Zn5SeTe4 in I-4 by hybrid DFT (HSE06) → enthalpy of formation -0.66 eV/atom
Hf$_4$ZrC$_4$ in I4/m, no. 87 by N12 → average volume per atom 13.4 Å³/atom
Fe$_3$Ga in Pm$\bar{3}$n, no. 223 by PET-OMat-S (machine-learned potential) → enthalpy of formation -0.08 eV/atom
Ag$_2$CoI$_4$ in P$\bar{4}$2m, no. 111, parallel spins by rVV10 → largest atomic spin magnetic moment 2.283 Bohr magnetons
Y$_3$Sc$_2$AlN$_6$ in Pmm2, no. 25 by MVS → hole conductivity effective mass (directional harmonic mean) 0.388 mₑ
Pb$_2$SnZnS$_4$ in Pm, no. 6, P = 8 GPa by GLLB-SC → calculated electronic band gap 1.05 eV
Fe$_2$CoPt$_8$ in C2/m, no. 12 by EAM (force field) → Voigt–Reuss–Hill shear modulus 71.72 GPa, E$_{Hill}$ 197.2 GPa, Hill-averaged Poisson ratio 0.375, longitudinal sound velocity v$_l$ (polycrystalline) 4.354 km s⁻¹, v$_t$ (polycrystal) 1.947 km s⁻¹, Debye characteristic temperature from elastic data 272.6 K
HfNb$_3$Si$_2$Ge$_2$ in Pm, no. 6 by PET-MAD-S 1.6 (machine-learned potential) → Voigt–Reuss–Hill shear modulus 80.23 GPa, E$_{Hill}$ 206.2 GPa, Hill-averaged Poisson ratio 0.285, longitudinal sound velocity v$_l$ (polycrystalline) 5.637 km s⁻¹, v$_t$ (polycrystal) 3.090 km s⁻¹, Debye characteristic temperature from elastic data 404.8 K